Calculated properties

am-InGaZnO4, O atom (bonded to 1 In and 3 Zn; 3.97 Å from the defect) at interstitial H (charge +1; as a hydroxyl; nearest metals Ga at 2.3 Å, Zn at 2.4 Å, Zn at 2.6 Å, In at 2.8 Å and In at 2.8 Å) by HSE06 on r²SCAN geometries (remark: such values missed their lab check; a learned potential made the glass; includes a lasting rearrangement of the glass) -> ¹⁷O C_Q 4.91 MHz